Simulation summary

Crystal  Symmetry  Case  Theory  Work function [eV]  lab value
TiNbRe₂  Fm3̄m  (110) slab  r²SCAN  4.61  -
Cu₁₁Sb₃  Amm2  (010) slab  r²SCAN  4.64  -
La₆Co₂Ag  Immm  (100) slab, ISPIN = 1  r²SCAN  2.69  -
Ti₃NiZn₂  P3̄m1  (112̄2) slab  r2SCAN+rVV10  3.97  -
Ti₈C₂N₃  C2/m  (221) slab  r²SCAN  3.64  -
Ga (gallium)  Cmce  (001) slab  r²SCAN  4.15  Ga (orthorhombic, Cmce): work function = 4.2 eV
Zr3TaN2  Cmcm  (010) surface  r²SCAN  3.63  -
SrB₆ (strontium hexaboride)  Pm3̄m  (211) slab  r²SCAN  3.81  SrB6 (Pm-3m): work function = 2.67 eV (thermionic emission)
Ca2Pd3Cu  R-3m  (0001) surface  r2SCAN+rVV10  2.91  -
YPd₂Si₂  I4/mmm  (114) slab  r2SCAN+rVV10  4.08  -
Mo₃Al₂N  P4₁32  (100) slab  r²SCAN  4.31  -
RbPt5Ge2  Immm  (110) surface  r²SCAN  3.86  -